First-principles data

At the revPBE level, CuNiRh4S8 (F-43m) (remark: doubtful: it includes the strain energy of another functional's geometry) shows an E_f of -0.38 eV/atom. At the PET-MAD-S 1.6 (machine-learned potential) level, Ca3P2 (P-3m1) shows an E_f of -1.32 eV/atom. In the lab, Ca3P2 (phase not stated) shows a formation enthalpy of -120.5 kcal/mol. According to WC, HfZr5N6 (P-6m2) (remark: doubtful: it includes the strain energy of another functional's geometry) has an E_f of -1.89 eV/atom. According to DFT-PBEsol, NiSi2 (P-3m1) has an E_f of -0.22 eV/atom. Measurements on NiSi2 (Fm-3m) find a formation enthalpy of -94.2 kJ/mol (298 K). At the AM05 level, SrSc2TiO6 (R32) (remark: doubtful: it includes the strain energy of another functional's geometry) shows an E_f of -3.20 eV/atom. At the DFT (LDA) level, Bi2Sb2S3Te3 (R3m) shows an E_f of -0.28 eV/atom. At the DFT-PBE level, CaNi2Se4 (Fd-3m) shows an E_f of -0.49 eV/atom. At the DFT (LDA) level, WPbO4 (Pnna) shows an E_f of -2.33 eV/atom. Experimentally, WPbO4 (tetragonal, I41/a) has a formation enthalpy of -1121 kJ/mol. According to PET-OMat-S (machine-learned potential), Ti2Cl3Br3 (Pm) (remark: doubtful: it includes the strain energy of another functional's geometry) has an E_f of -1.61 eV/atom. At the PBE+U level, Ba3Eu2Hg5Sn (P-6m2) shows an E_f of -0.42 eV/atom. According to MS2, K5AgSe3 (P-62m) (remark: doubtful: it includes the strain energy of another functional's geometry) has an E_f of -0.88 eV/atom. According to revTPSS, Li2PbSiO4 (P3_121) (remark: doubtful: it includes the strain energy of another functional's geometry) has an E_f of -2.19 eV/atom. At the DFT-PBEsol level, InMo3 (Fm-3m) shows an E_f of 0.37 eV/atom. At the DFT-PBEsol level, In2GaNAs2 (P3m1) shows an E_f of -0.12 eV/atom. At the SevenNet-l3i5 (machine-learned potential) level, Pd9Al2Ge (P-3m1) shows an E_f of -0.54 eV/atom. At the SCAN level, ScTaO4 (C2/c) (remark: doubtful: it includes the strain energy of another functional's geometry) shows an E_f of -3.48 eV/atom. At the PET-OMAD-S (machine-learned potential) level, InBSi (P6_3/mmc) shows an E_f of 0.32 eV/atom. According to DFT (LDA), ZrWSi4 (C2/m) has an E_f of -0.45 eV/atom. At the SevenNet-0 (machine-learned potential) level, MnPtNi2 (Pmm2) shows an E_f of -0.17 eV/atom. According to DFT (r2SCAN), TaNbCo4 (F-43m) (remark: doubtful: it includes the strain energy of another functional's geometry) has an E_f of -0.10 eV/atom. At the SevenNet-l3i5 (machine-learned potential) level, GeSnO4 (Cmmm) shows an E_f of -1.58 eV/atom. According to DFT-PBEsol, In3Ga2AlP6 (C222) has an E_f of -0.32 eV/atom. According to DFT (LDA), Sn2CGe (P3m1) has an E_f of 0.68 eV/atom. According to r2SCAN+D3(BJ), W3NbS5Se3 (P3m1) has an E_f of -0.90 eV/atom. At the DFT-PBEsol level, CsTlTiF6 (P3m1) shows an E_f of -3.02 eV/atom. At the DFT-PBE level, ScTlTe2 (I4/mcm) shows an E_f of -0.77 eV/atom. According to DFT (r2SCAN), Li2SnWO6 (P4/m) has an E_f of -2.08 eV/atom. According to WC, Cd2Nb2O7 (Fd-3m) has an E_f of -2.23 eV/atom. According to DFT-PBEsol, PtNi3Ge2Si2 (Pm) (remark: doubtful: it includes the strain energy of another functional's geometry) has an E_f of -0.47 eV/atom. According to PET-OMat-S (machine-learned potential), GaAl2BN4 (Pm) has an E_f of -0.97 eV/atom. According to SevenNet-l3i5 (machine-learned potential), Ca2In2O5 (I4/mmm) has an E_f of -1.69 eV/atom. According to DFT-PBE, Li2Co12P7 (P-6) has an E_f of -0.65 eV/atom.